Simulation summary

Q: What does harmonic transition-state theory on RPBE//rev-vdW-DF2 give for the reaction RuCl2(CO)3* + O* → RuCl2(CO)2* + CO2* on Ru(0001) precovered with 10.1 O per nm² (1.59 nm² cell) (remark: the barrier may be too high, as the path starts above the reactants' lowest state; the barrier may be too low, as DFT didn't follow the whole path; a lower path may have been missed; DFT didn't follow the whole path; may be too fast, as any rise to the separated fragments isn't counted)?
A: The log10 of the forward rate constant in s⁻¹ (200 °C, per site at unit coverages) is -8.7, the log10 of the forward rate constant in s⁻¹ (300 °C, per site at unit coverages) is -4.9 and the log10 of the forward rate constant in s⁻¹ (400 °C, per site at unit coverages) is -2.1.

Q: What does HSE06 give for a complex of a C substitutional on P and a P vacancy (CP–VP) in zinc-blende InP (charge +1, spin 1/2, about Cs symmetry, nucleus: In with 4 P at 2.55 to 2.59 Å, 4.11 Å from the atom with the most spin, mean of 2 alike) (remark: this charge is never the stable one; the isotropic part lacks core polarization)?
A: The principal ¹¹⁵In hyperfine value (smallest in size) is 53.0 MHz, the principal ¹¹⁵In hyperfine value (middle in size) is 54.0 MHz and the principal ¹¹⁵In hyperfine value (largest in size) is 64.2 MHz.

Task: estimate the r²SCAN result for MgZnO2 (Pmc2₁) containing 6.6×10²⁰ cm⁻³ Zr dopants on Mg sites (Zr occupancy of 3.12% of the Mg sites) (ordered alloy, periodically repeated neutral dopants, lattice constants fixed at the undoped r2SCAN values, no SOC) (remark: not checked against measurements).
Answer: Fermi level above the conduction band edge (undoped host with as many electrons in jellium) 1.101 eV

Q: What does PBEsol give for the band of the antisymmetric Hf-O stretch of O bonded to two Hf and Mo (mixed with the Hf-O stretch of O bonded to two Hf and Mo; antisymmetric Mo-O stretch of O bonded to two Hf and Mo; the lower in wavenumber of 2 such; one mode per cell) at the reacting site after the step O-H* + O-MoO2Cl* → (O)2MoO2* + HCl (earlier: MoO2Cl2 binds at O-H and loses Cl as HCl) on hydroxylated monoclinic HfO2(001), with 7.6 bridging OH per nm² (1.1 nm² cell) (remark: such values missed their lab check in r2SCAN+rVV10; the product may have lower forms; less sure, as it couples to atoms that were held)?
A: The harmonic wavenumber is 548 cm-1.

Q: What does LAK ΔSCF on r2SCAN geometries give for an O atom (of a hydroxyl; neighbours Ga at 2.10 Å (which has 5 O), In at 2.19 Å (6 O), In at 2.28 Å (6 O); H at 0.975 Å; 0.98 Å from the defect) at interstitial H (charge +1; as a hydroxyl; nearest metals In at 2.5 Å, Ga at 2.7 Å, In at 2.7 Å, In at 2.8 Å and Ga at 2.9 Å) in amorphous In-Ga oxide (In:Ga = 1:1) (remark: a learned potential made the glass; without the cell's charged background, about 0.2 eV higher per unit of positive charge)?
A: The core-level O 1s binding-energy shift (relative to its element's mean in the defect-free film) is 1.42 eV.

Q: What does rev-vdW-DF2 give for the reaction AlI3* → AlI2* + I* on Al-terminated γ-TiAl(110) precovered with 8.8 Cl per nm² (1.37 nm² cell) (remark: this method missed its lab check on clean surfaces' barriers; the layer has a lower arrangement that the search missed; the surface itself rearranges; the layer rearranges into a higher form than its reference, and a lower one may exist; the search may have missed a lower arrangement of the layer; may include a further rebuilding of the surface; the layer is metastable; the clean surface's value is doubtful; it binds differently on the clean surface)?
A: The energy of the transition state less that on the clean surface, both relative to the gas is 1.56 eV.

Q: What does r2SCAN ΔSCF on r2SCAN+rVV10 geometries give for a C atom (in C2H5; bonded to 2 H and C, and to Si of the surface) of reacted ZnEt2 (split into C2H5Zn (on Ge and O) and C2H5 (on Si)) on Si0.5Ge0.5(100), with OH on each dimer's Si and H on its Ge, on alternate sides of the row (coverage 0.82 per nm²) (remark: its lab check passed, but had no case like this; one random arrangement of the alloy; other products may be lower)?
A: The core-level C 1s binding energy (from the vacuum level of the adsorbate-free surface, calibrated to one measured line) is 288.42 eV.

Q: What does r2SCAN ΔSCF give for the metal atom (of those within 4 Å) whose 1s level changes most at an O vacancy (charge +2) in amorphous In-Zn oxide (In:Zn = 1:1) (remark: not checked against measurements; a learned potential made the glass; some sites aren't minima in HSE06; some sites include a lasting rearrangement of the glass)?
A: The scatter (1σ) of the core-level In 3d binding-energy shift (over 15 sites where that is In) is 0.27 eV.

Task: estimate the r²SCAN result for interfacial Ag in the Ir(111)/Ti-TiN(111) coincidence interface (Ti-terminated TiN) (most stable solute position, Γ = 1/1.02 atoms/nm², 16:13 interface supercell, twisted by 13.9°, TiN lattice strained 0.8% and 0.8%) (remark: an idealized interface, with no sites tried inside the TiN).
Answer: shortest Ag-Ir distance from the solute 2.75 Å, Bader charge of the Ag solute 0.19 e, Hirshfeld magnetic moment of the Ag solute 0.00 μB and Voronoi volume of the Ag solute 15.4 Å³

Task: estimate the PBEsol result for magnesium at the coincidence-lattice interface between Ru(0001) and the Si-terminated (111) face of cubic 3C-SiC (1 solute per 0.76 nm², 4:3 surface unit cell match, twist angle 30°, SiC strain 1.4% and 1.4%) (remark: the same calculation in r2SCAN missed its lab check; an idealized interface, with no sites tried inside the SiC).
Answer: Rice-Wang change in the work of separation per solute atom (negative if embrittling) (solute on the Ru fracture surface) -0.71 eV

Task: estimate the r2SCAN+rVV10 result for Si2H6 adsorbed on a bare GaN(10-10) slab (molecular adsorption, coverage 1.01 nm⁻²) (remark: at best metastable, as a reacted form is lower in r2SCAN+rVV10).
Answer: deformation energy of the surface 0.05 eV, deformation energy of the adsorbate 0.08 eV, interaction energy of the deformed adsorbate and surface -0.87 eV and nonlocal dispersion term of the adsorption energy -0.31 eV

Task: estimate the r2SCAN on r2SCAN+rVV10 geometries result for reacted EtSH (split into C2H5S (on Si) and H (on C)) on clean (11-20) surface of the 4H polytype of SiC (θ = 0.93 nm⁻²) (remark: other products may be lower).
Answer: shift of the vacuum level by the adsorbate (relative to the adsorbate-free surface) -0.28 eV

Q: What does transition-state theory on r2SCAN+rVV10 give for the reaction Y-O + NH3 → Y-NH2 + H-O of one molecule with one Y-O bond in Y2Si2O7 in non-crystalline form (reaction at one typical 2.37 Å bond, where the attacked Y has 7 O ligands and the departing O binds 1 Si and 2 Y at 87° and 129° to that bond) (remark: not checked against measurements; a learned potential made the glass; other bonds change too; rough, as the saddle's unstable mode wasn't resolved; the attacked bond doesn't fully break; no tunnelling or back reaction)?
A: The log10 of the prefactor in s⁻¹ (including the zero-point term, 25 °C) is 13.5, the log10 of the prefactor in s⁻¹ (including the zero-point term, 400 °C) is 13.3 and the log10 of the prefactor in s⁻¹ (including the zero-point term, 900 °C) is 13.3.

Task: estimate the r2SCAN+rVV10 result for the reaction Cl* + H* → HCl(g) (recombinative desorption) at two bonded surface atoms (In-Cl and N-H) on otherwise uncovered (10-10) surface of InN (1.61 nm² surface cell).
Answer: zero-point correction to the reaction energy (to the separated products) -0.16 eV

Task: estimate the collision-limit rate theory on r2SCAN-D4//ωB97X-D3(BJ) result for Rh(OH)Cl2 + H2O → Rh(OH)2Cl + HCl (gas-phase protonolysis) (remark: the same calculation in ωB97M-V missed its lab check on rates; no saddle was found, and the real rate may be far lower; a ground state's spin is unsure).
Answer: log10 of an upper bound on the rate constant in cm³ molecule⁻¹ s⁻¹ (100 °C, high-pressure limit) -16.1, log10 of an upper bound on the rate constant in cm³ molecule⁻¹ s⁻¹ (200 °C, high-pressure limit) -14.7, log10 of an upper bound on the rate constant in cm³ molecule⁻¹ s⁻¹ (300 °C, high-pressure limit) -13.8 and log10 of an upper bound on the rate constant in cm³ molecule⁻¹ s⁻¹ (400 °C, high-pressure limit) -13.1

Task: estimate the r2SCAN+rVV10 result for a neutral S atom on Ge's site in Cl-covered Ge(001)-2×1 (1.28 nm² cell) (remark: this method missed its lab check; the dopant has lost some of that site's bonds).
Answer: segregation energy from the ninth atomic layer to the fourth atomic layer (between the dimer rows) (negative if favourable) -0.19 eV